Simulation summary

When the reaction SiH2* → SiH* + H* (decomposition of an adsorbed fragment; the group's H moves to a surface Ge atom that is two bonds from its site) bridging the two atoms of one dimer (Ge and Ge) on otherwise clean Ge(001)-2×1 (2.56 nm² cell) is calculated with r2SCAN+rVV10, the H-Ge distance at the transition state (a bond that the reaction forms) is 1.73 Å, the Si-H distance at the transition state (a bond that the reaction breaks) is 2.11 Å and the lower bound on the transition state's imaginary frequency is 819 cm-1.